{"formula": "YNb₃O₆ (yttrium niobium oxide)", "sg": "P6₃22", "xc": "r2SCAN meta-GGA", "volume [Å³/atom]": 12.8}
{"formula": "Cs1 Na1 O12 Si4 V2", "sg": "C2/m", "xc": "r2SCAN+U", "modulus of elasticity in shear [GPa]": 45, "modulus of elasticity [GPa]": 112}
{"formula": "ReB3", "sg": "P-3m1", "case": "(01-11) surface", "xc": "r2SCAN meta-GGA", "γ_surf [J/m^2]": 3.33}
{"formula": "InZrS₃ (indium zirconium sulfide)", "sg": "P3̄1m", "xc": "r2SCAN+rVV10", "net spin moment [μ_B/atom]": 0.00}
{"formula": "CuAgP₄ (copper silver phosphide)", "sg": "P1̄", "xc": "HSE06 hybrid DFT", "calculated min. direct gap [eV]": 1.49}
{"formula": "La6Ir3O", "sg": "Cmc21", "xc": "r2SCAN meta-GGA", "ħω_p (r²SCAN) [eV]": 1.51, "line resistivity at 8 nm linewidth and 300 K (square cross-section, r2SCAN) [μΩ·cm]": 244.9, "r2SCAN electron-phonon resistivity at 77 K in the Ziman approximation [μΩ·cm]": 52.02, "electron transport lifetime τtr at 300 K (Drude model, r2SCAN) [fs]": 9.0, "temperature coefficient of resistivity (TCR) due to electron-phonon scattering at 300 K [% per K]": 0.343, "maximum-to-minimum directional resistivity ratio from the r²SCAN functional": 1.34}
{"formula": "PON", "sg": "Cc", "case": "(101) surface", "xc": "r2SCAN meta-GGA", "γ_surf [J/m^2]": 1.23}
{"formula": "Fe4GaGeTe3", "sg": "P-3m1", "xc": "r2SCAN meta-GGA", "modulus of elasticity in shear [GPa]": 13, "modulus of elasticity [GPa]": 35}
{"formula": "PaGe (protactinium germanide)", "sg": "Fm3̄m", "xc": "DFT (PBEsol)", "mass per unit volume [g/cc]": 10.45, "DOS at EF [per eV per atom]": 1.44}
{"formula": "Dy2 O7 Si2", "sg": "P1̄", "xc": "r2SCAN meta-GGA", "remark": "4f moments left out", "net spin moment [μ_B/atom]": 0.00}
{"formula": "anti-Ruddlesden-Popper Na₄OI₂", "xc": "DD-r2SCANH with spin-orbit coupling", "DD-r2SCANH minimum direct gap minus fundamental gap [eV]": 0.00}
{"formula": "NiAlSi (nickel aluminum silicide)", "sg": "F4̄3m", "xc": "r2SCAN meta-GGA", "r2SCAN electron-phonon resistivity at 300 K in the lowest-resistivity direction [μΩ·cm]": 6.72, "maximum-to-minimum directional resistivity ratio from the r²SCAN functional": 1.00, "r2SCAN electron-phonon resistivity at 77 K in the Ziman approximation [μΩ·cm]": 0.57, "temperature coefficient of the phonon-limited resistivity at 300 K in r2SCAN [% per K]": 0.413, "electron transport lifetime τtr at 300 K (Drude model, r2SCAN) [fs]": 13.4, "ħω_p (r²SCAN) [eV]": 7.36}
{"formula": "NbGe2", "sg": "Cmcm", "xc": "r2SCAN meta-GGA", "volume [Å³/atom]": 16.8}
{"formula": "La₃Mo₄O₁₂ (lanthanum molybdenum oxide)", "sg": "P1", "xc": "r2SCAN+U", "volume [Å³/atom]": 13.5}
{"formula": "Au2 Pt1 Sb1 Sc3 Si2", "sg": "Imm2", "xc": "r2SCAN with the gap of HSE06, with independent particles", "imaginary part of the film's refractive index at 365 nm": 2.82, "Re(ñ) of the film at 365 nm": 3.27}
{"formula": "Cd1 Cl2 S4 Sn1 Ti1", "sg": "P3m1", "case": "(112̄0) surface", "xc": "r2SCAN+rVV10", "γ_surf [J/m^2]": 0.59}
{"formula": "CuScS₂ (copper scandium sulfide)", "sg": "Pnma", "xc": "r2SCANh", "optical dielectric constant": 7.83, "lowest zone-centre optical mode frequency [cm⁻¹]": 52, "max. Gamma-point phonon frequency (incl. LO/TO splitting) [cm⁻¹]": 404}
{"formula": "Cd1 Cl6 Ga2 Hg3 S2", "sg": "P1̄", "case": "(010) surface", "xc": "r2SCAN meta-GGA", "remark": "perhaps lowered by a distortion", "γ_surf [J/m^2]": 0.15}
{"formula": "W₃B₄ (tungsten boride)", "sg": "Cmmm", "xc": "DFT (PBEsol)", "bulk modulus B0 [GPa]": 318}
{"formula": "Na-Zn-Pb-Sn compound Na₂ZnPbSn₄", "sg": "Cc", "xc": "strained cells' stresses (r2SCAN)", "longitudinal elastic constant supplied to AMSET [GPa]": 62}
{"formula": "Pd8 S1 Si1", "sg": "P4̄", "xc": "DFT (PBEsol)", "volume [Å³/atom]": 14.4}
{"formula": "W-Pt-Be compound WPtBe₄", "sg": "F4̄3m", "xc": "r2SCAN meta-GGA", "enthalpy of formation [eV per atom]": -0.16}
{"formula": "U₂Mn₂C₃ (uranium manganese carbide)", "sg": "C2/m", "xc": "r2SCAN meta-GGA", "mass per unit volume [g/cc]": 12.16, "energy above the convex hull of competing phases [meV per atom]": -33, "atomization energy per atom [eV per atom]": 5.98, "DOS at EF [per eV per atom]": 0.66}
{"formula": "Ba2 I1 P1", "sg": "R3̄m", "xc": "r2SCAN+rVV10", "enthalpy of formation [eV per atom]": -1.71}
{"formula": "S3 Sc3 Se1", "sg": "I4₁32", "xc": "r2SCAN meta-GGA", "mass per unit volume [g/cc]": 3.48, "energy above the convex hull of competing phases [meV per atom]": 48, "atomization energy per atom [eV per atom]": 5.45, "DOS at EF [per eV per atom]": 0.38}
{"formula": "Hf₃Mo₄S₁₄ (hafnium molybdenum sulfide)", "sg": "P312", "xc": "HSE06 hybrid DFT", "calculated min. direct gap [eV]": 1.63}
{"formula": "As1 Sb1 Te3", "sg": "Pnma", "xc": "r2SCAN+rVV10", "enthalpy of formation [eV per atom]": -0.06}
{"formula": "Ag5 Na1 O9 Si3", "sg": "P2₁2₁2₁", "xc": "HSE06 hybrid DFT", "calculated E_gap [eV]": 2.55}
{"formula": "As1 Ga4 Sb3", "sg": "P4̄3m", "case": "(210) surface", "xc": "r2SCAN+rVV10", "γ_surf [J/m^2]": 0.87}
{"formula": "ZrMo₂O₈ (zirconium molybdenum oxide)", "sg": "C2/m", "xc": "r2SCAN+rVV10", "maximum directional lattice thermal conductivity at 300 K from the Boltzmann transport equation with r2SCAN [W/m-K]": 2.76}
{"formula": "Mo2 S4 Se2 W1", "sg": "Cmcm", "xc": "HSE06+D3", "calculated min. direct gap [eV]": 1.57, "calculated energy gap including spin-orbit interaction [eV]": 1.15, "mass per unit volume [g/cc]": 7.00, "energy above the convex hull of competing phases [meV per atom]": 5}
{"formula": "Rb3K3BaHfNb6O21", "sg": "P1", "xc": "r2SCAN meta-GGA", "mass per unit volume [g/cc]": 5.58}